First-principles data

Within PET-OMat-S (machine-learned potential), RhMn3Ag2 (Amm2, No. 38) (remark: not the ground state) is found to have a softest optical mode frequency at q = 0 (negative if unstable) of 66.97 cm⁻¹.

Ta3W3Mo2 (Cmm2, No. 35) was studied in MACE-MPA-0 (machine-learned potential), where its softest optical mode frequency at q = 0 (negative if unstable) equals 42.13 cm⁻¹.

WIr2Co (Amm2, No. 38) was studied in MACE-MPA-0 (machine-learned potential), where its softest optical mode frequency at q = 0 (negative if unstable) equals 96.81 cm⁻¹.

Within GGA-PBEsol, Li2CN2 (lithium cyanamide) (I4/mmm, No. 139) (-1% (001) biaxial strain) is found to have a softest optical mode frequency at q = 0 (negative if unstable) of 288.2 cm⁻¹, an average high-frequency dielectric constant of 2.777, a polarization-averaged long-wavelength refractive index of 1.667 and a refractive index difference n_e − n_o of 0.457.

Within EAM (force field), PtCo4Al5 (P4/m) (remark: doubtful: it relaxed to a cell whose proportions differ from the given one's by over 8%) is found to have a softest optical mode frequency at q = 0 (negative if unstable) of -48.55 cm⁻¹.

LiO4Cl (P42/nmc, No. 137) was studied in GGA-PBEsol (remark: doubtful), where its softest optical mode frequency at q = 0 (negative if unstable) equals -60.18 cm⁻¹.

IrCo6Pt (P-6m2, No. 187) was studied in MACE-MPA-0 (machine-learned potential), where its softest optical mode frequency at q = 0 (negative if unstable) equals 86.95 cm⁻¹.

Within PET-OMat-S (machine-learned potential), ZnIn2 (Fm-3m, No. 225) is found to have a softest optical mode frequency at q = 0 (negative if unstable) of 93.90 cm⁻¹.

Within MACE-MPA-0 (machine-learned potential), ZrTaFe2Ir2Ga2 (P-4m2, No. 115) is found to have a softest optical mode frequency at q = 0 (negative if unstable) of 78.91 cm⁻¹.

Within EAM (force field), Ag5Cu (P4/mmm, No. 123) is found to have a softest optical mode frequency at q = 0 (negative if unstable) of 58.33 cm⁻¹.

Within GGA-PBEsol, In3HfRh8 (P3m1) is found to have a softest optical mode frequency at q = 0 (negative if unstable) of -91.88 cm⁻¹.

C22H18Cl2N2Pd (P-1) was studied in SevenNet-l3i5+D3(BJ) (machine-learned potential), where its softest optical mode frequency at q = 0 (negative if unstable) equals 50.68 cm⁻¹.

Pt3AgSi6 (R-3m, No. 166) was studied in MACE-MPA-0 (machine-learned potential), where its softest optical mode frequency at q = 0 (negative if unstable) equals -29.07 cm⁻¹.

Within GGA-PBEsol, RbLiPtF6 (P312, No. 149) is found to have a softest optical mode frequency at q = 0 (negative if unstable) of 60.83 cm⁻¹.

Within HSE06, BaSrScRuO6 (F-43m, No. 216) (remark: not the ground state) is found to have a softest optical mode frequency at q = 0 (negative if unstable) of -33.31 cm⁻¹.

MnFe2Al3 (P4/mmm, No. 123) was studied in GGA-PBEsol, where its softest optical mode frequency at q = 0 (negative if unstable) equals 173.7 cm⁻¹.